First-principles data

Calculations on Rh at an interstitial site in baddeleyite-type HfO2 (spin state with total moment 1 μB for defect charge +4 and 0 μB for defect charge +3) with r²SCAN (remark: an unsure charge correction; one charge would lose its carrier to a band; from an extrapolated curve; such values missed their lab check) yield a relaxation energy in charge state +4, from the equilibrium geometry of charge state +3 of 0.60 eV and a Huang–Rhys factor in charge state +4, starting from the geometry of charge state +3 of 13.

With HISS, we obtain for a substitutional Nb impurity at the Si site in zinc blende SiGe (F-43m, #216) (alloy with ordered site occupancy, spin-only moment 0 μ_B at charge state +1, 1 μ_B at charge state 0) (remark: one charge would lose its carrier to a band; such values missed their lab check) a relaxation energy in charge state +1, from the equilibrium geometry of charge state 0 of 0.03 eV and a relaxation energy in charge state 0, from the equilibrium geometry of charge state +1 of 0.62 eV.